Computed values

- orthorhombic Cd₂HgSeTe₂ (Imm2), (010)-oriented surface, 6.9 Å thick film: PBE electron affinity 4.2 eV
- wurtzite cadmium(II) selenide (P6₃mc), (112̄0)-oriented surface, 4.3 Å thick film: PBE electron affinity 3.7 eV [experiment: CdSe (hexagonal, P63mc): electron affinity 4.95 eV]
- orthorhombic ZrHfO₄ (Pmmn), (010)-oriented surface, 7.1 Å thick film: PBE electron affinity 2.3 eV
- TiSiO4 (Cmmm), (100) surface, 9.4 Å film: PBEsol electron affinity 6.8 eV
- orthorhombic WMoSe₄ (Pmmn), isolated sheet, 1L: PBE+D3(BJ) electron affinity 3.7 eV
- Hg2Zn2S3Se (P3m1), (11-20) surface, 4.1 Å film: PBE electron affinity 4.0 eV
- tetragonal zirconium(IV) oxide (P4₂/nmc), (100)-oriented surface, 3.6 Å thick film: HSE06@PBE electron affinity 1.8 eV [experiment: ZrO2 (phase not stated): electron affinity 2.07 eV]
- rhombohedral CdZnTe₂ (R3m), (112̄0)-oriented surface, 9.0 Å thick film: PBE electron affinity 3.8 eV